Simulation summary

vdW-DF2 gives Co replacing Fe in FeRhNi6 (P4/mmm) (1 in 4) (remark: doubtful: it includes the strain energy of another functional's geometry) a substitution energy E_sub of 0.30 eV.

MACE-MPA-0 (machine-learned potential) predicts that Nb substituting for Hf (6-fold site) in Hf2Rh (Fd-3m) (1 in 16) has a substitution energy E_sub of 0.61 eV.

N12 gives Ga substituting for Ge (site 7 of 9) in Sn4Ge9Si3 (P1) (1 in 18) a substitution energy E_sub of 0.10 eV.

DFT-r2SCAN predicts that Sn substituting for V in AgNi2VS4 (P-42m) (1 in 4) has a substitution energy E_sub of 4.36 eV.

PET-OMat-S (machine-learned potential) predicts that Li replacing Mg (site 2 of 4) in Mg6CuGa (Amm2) (1 in 24) has a substitution energy E_sub of -0.27 eV.

DFT-r2SCAN predicts that In replacing Pb (next to 3 S and 3 Se) in ordered PbS0.4Se0.4Te0.2 (Cm) (1 in 15) has a substitution energy E_sub of 0.69 eV.

MS1 predicts that Si substituting for Sn in L12 Pd3Sn (Pm-3m) (1 in 8) (remark: doubtful: it includes the strain energy of another functional's geometry) has a substitution energy E_sub of 0.72 eV.

r2SCAN+rVV10 gives Cu replacing Ag (next to 3 Te) in ordered RbAgSe0.5Te0.5 (P-6m2) (1 in 8) a substitution energy E_sub of 0.08 eV.